{"compound": "4H-SiC", "system": "F_C, 4H polytype, hexagonal (h) C site, charge +3", "method": "r2SCAN + T-matrix", "remark": "not checked against measurements; the defect's scattering is probably a little low; a weak resonance can come from the cell's size; rough, as a distortion around the defect is nearly unstable", "resonant phonon-scattering frequency [THz]": 3.5}
{"compound": "diamond cubic Si", "system": "Gd_Si, charge +1, Gd relaxed off the site", "method": "r2SCAN + T-matrix", "remark": "not checked against measurements", "resonant phonon-scattering frequency [THz]": 1.3}
{"compound": "cubic diamond (C)", "system": "Bi_C, charge +1", "method": "r2SCAN + T-matrix", "remark": "not checked against measurements", "resonant phonon-scattering frequency [THz]": 5.0}